DFT results

ScSnSbO$_6$ (#102), temperature: 300
functional: r2SCAN
largest principal value of the r2SCAN BTE lattice thermal conductivity tensor at 300 K: 29.06 W/(m·K)
average lattice thermal conductivity κ$_L$ at 300 K without isotope scattering (Boltzmann transport equation, r2SCAN): 26.31 W/(m·K)
relative weight of four-phonon processes in the scattering of heat-conducting phonons at 300 K (r2SCAN Boltzmann transport): 2.6 %
Λ$_{50}$ at 300 K (phonon BTE, r2SCAN): 107.1 nm
lattice thermal conductivity along the a axis at 300 K from the Boltzmann transport equation with r2SCAN: 23.97 W/(m·K)
b-axis κ$_l$ at T = 300 K obtained by solving the BTE with the r²SCAN functional: 23.97 W/(m·K)

MgHg2ZnSe4 (I-42m)
functional: r²SCAN+rVV10
total magnetic moment per atom: 0.00 μB per atom

CuGaTeSe(221) surface (#9)
functional: r²SCAN+rVV10
surface energy σ: 0.56 J/m^2

lead zirconate titanate 50/50 (Pb$_2$ZrTiO$_6$) (#107)
functional: HSE06
total magnetic moment per atom: 0.00 μB per atom

TlAuS (thallium gold sulfide) (#51), start: HSE06
functional: G0W0@HSE06 with spin-orbit coupling
theoretical bandgap: 0.75 eV

ZnSi$_7$P$_2$ (#119), temperature: 300, grain: 20
functional: r2SCAN
lattice thermal conductivity along [001] at 300 K obtained by solving the BTE with r2SCAN force constants: 21.61 W/(m·K)

NdRhGe3 (I4mm)
functional: r2SCAN
shear modulus: 48 GPa
Young's modulus of elasticity: 124 GPa

HfNb$_6$Mo$_5$ intermetallic (#156)
functional: anisotropic Eliashberg theory in r²SCAN
T$_c$ (anisotropic Eliashberg, r2SCAN): 3.9 K

orthorhombic Ba2CuTeO6 (Cmc21, orthorhombic), temperature: 300
functional: HSE06
remark: without scattering by spins
HSE06 BTE lattice thermal conductivity κ$_L$ in the best-conducting direction at 300 K: 2.30 W/(m·K)
directionally averaged lattice thermal conductivity κ$_L$ of the isotopically pure crystal at 300 K from the HSE06 phonon BTE: 1.87 W/(m·K)
HSE06 lattice thermal conductivity in the a direction at 300 K from the phonon BTE: 2.30 W/(m·K)
b-axis lattice thermal conductivity at 300 K (HSE06, phonon BTE): 1.46 W/(m·K)
c-axis lattice thermal conductivity at 300 K from the Boltzmann transport equation with HSE06: 1.84 W/(m·K)

ZnGe$_5$As$_2$ (#115)
functional: r²SCANh
theoretical min. direct gap: 0.16 eV
density ρ: 5.32 g/cc
energy relative to competing phases: 20 meV per atom

GaP$_3$N$_6$ (#43)
functional: Boltzmann equation in r²SCAN
r2SCAN BTE coherent share of κ$_{lat}$ at 300 K: 2.49 %
ratio of largest to smallest principal lattice thermal conductivity at 300 K from the phonon Boltzmann equation at the r²SCAN level: 1.81
lattice thermal conductivity along the least conductive direction at 300 K (r2SCAN): 15.5 W/(m·K)
⟨Γ/ω⟩ (phonon BTE, r2SCAN, 300 K): 0.60 %
direction-averaged lattice contribution to the thermal conductivity at 300 K from Boltzmann transport theory at the r2SCAN level: 21.60 W/(m·K)

PbSn$_2$GeTe$_4$ (#8)
functional: Boltzmann equation in r²SCAN+rVV10
r2SCAN BTE coherent share of κ$_{lat}$ at 300 K: 26.12 %
ratio of largest to smallest principal lattice thermal conductivity at 300 K from the phonon Boltzmann equation at the r²SCAN level: 1.64
κ$_{lat}$ along the lowest-conductivity axis (T = 300 K, BTE, r²SCAN): 0.63 W/(m·K)
⟨Γ/ω⟩ (phonon BTE, r2SCAN, 300 K): 4.57 %
direction-averaged lattice contribution to the thermal conductivity at 300 K from Boltzmann transport theory at the r2SCAN level: 0.85 W/(m·K)